DFT results

DFT-LDA predicts that Au3 Cu1 In4 La2 [P$\bar{4}$m2] (remark: doubtful) has a density of states within about 0.2 eV of the Fermi energy of 0.615 states/eV per atom.

DFT (PBEsol) gives Al5P4Sb [R3m] (+1.5% uniaxial strain along [0001], other dimensions held) a density of states within about 0.2 eV of the Fermi energy of 0.065 states/eV per atom, an energy difference ΔE with respect to the unstrained lattice of 2.222 meV/atom and an axial stress under uniaxial loading (tensile positive) of 2.214 GPa.